DFT results

We ran BEEF-vdW on ordered Hf0.75Ti0.25P (P2/c) (remark: doubtful: it includes the strain energy of another functional's geometry) and found that its energy of formation is -1.17 eV per atom.
When MoV3O8 (P2/m) is calculated with r2SCAN+rVV10 (remark: doubtful: it includes the strain energy of another functional's geometry), the energy of formation is -2.59 eV per atom.
We ran DFT (r2SCAN) on Ti2MoNi intermetallic (P4/mmm) and found that its energy of formation is -0.27 eV per atom.
When potassium indium sulfide (KInS) (Cmcm) is calculated with DFT (PBEsol), the energy of formation is -0.80 eV per atom.
When Ca3Ag2Ga (P4/mmm) is calculated with OFR2 (remark: doubtful: it includes the strain energy of another functional's geometry), the energy of formation is -0.31 eV per atom.
We ran revTPSS on Mo2VSi2 (P4/mbm) (remark: doubtful: it includes the strain energy of another functional's geometry) and found that its energy of formation is -0.43 eV per atom.
We ran PET-OMAD-S (machine-learned potential) on PS2 (P-3m1) (remark: doubtful: it includes the strain energy of another functional's geometry) and found that its energy of formation is -0.14 eV per atom.
We ran SCAN on zirconium titanium germanide (Zr2Ti2Ge3) (C2/m) (remark: doubtful: it includes the strain energy of another functional's geometry) and found that its energy of formation is -0.44 eV per atom.
When VNbCN (C2/m) is calculated with MS-PBEl (remark: doubtful: it includes the strain energy of another functional's geometry), the energy of formation is -0.72 eV per atom.
When In4N3P (Cc) is calculated with SCAN (remark: doubtful: it includes the strain energy of another functional's geometry), the energy of formation is -0.03 eV per atom.
When SrRhO6Cl (P312) is calculated with SevenNet-0+D3(BJ) (machine-learned potential), the energy of formation is -0.68 eV per atom.
When Co3Pt2Al3 intermetallic (R-3m) is calculated with DFT (r2SCAN), the energy of formation is -0.38 eV per atom.